Within r2SCAN, the (113) surface plane of Ti3Mo3B4 (space group Amm2) is found to have a surface energy σ of 3.23 J/m2.
Within r2SCAN+rVV10, the (001) surface plane of SnI2Cl2 (space group C2/c) is found to have a surface energy σ of 0.09 J/m2.
The (101) surface of Sc4TiN5 (space group C2/m) was studied in r2SCAN, where its surface energy σ equals 1.39 J/m2.
Within r2SCAN, the (311) surface plane of CuSc5S8 (space group F-43m) is found to have a surface energy σ of 0.56 J/m2.
Within r2SCAN, the (101) surface plane of Sc2Ni3Si4 (space group Cmce) (spin-restricted) is found to have a surface energy σ of 1.56 J/m2.
Within r2SCAN+rVV10, the (02-21) surface plane of KLi2YI6 (space group R3) (remark: perhaps lowered by a distortion) is found to have a surface energy σ of 0.21 J/m2.
Within r2SCAN, the (112) surface plane of Ta4NiGa (space group P4/nbm) (spin-restricted) is found to have a surface energy σ of 2.75 J/m2.
Within r2SCAN, the (111) surface plane of MnBe3 (space group P4/mmm) is found to have a surface energy σ of 2.51 J/m2.
The (10-11) surface plane of γ-Nb5Si3 was studied in r2SCAN, where its surface energy σ equals 2.35 J/m2.
Within r2SCAN, the (111) surface plane of Y12Co6Te (space group Im-3) (remark: perhaps lowered by a distortion) is found to have a surface energy σ of 1.13 J/m2.
Within r2SCAN, the (211) surface plane of Mo3Ir (space group Pm-3n) is found to have a surface energy σ of 2.96 J/m2.
The (001) surface plane of SrCaAl2Si2N6 (space group P1) was studied in r2SCAN, where its surface energy σ equals 1.52 J/m2.
Within r2SCAN, the (0001) surface plane of Ti4C3O (space group R-3m) is found to have a surface energy σ of 1.41 J/m2.
The (20-1) surface plane of Ca3Pd7As4 (space group C2/m) was studied in r2SCAN, where its surface energy σ equals 0.87 J/m2.
The (112) surface of ScCo4Ge6 (space group I-42m) (no spin) was studied in r2SCAN, where its surface energy σ equals 1.36 J/m2.
Within r2SCAN, the (0001) surface plane of MnCo3Ge2 (space group P-3m1) is found to have a surface energy σ of 1.44 J/m2.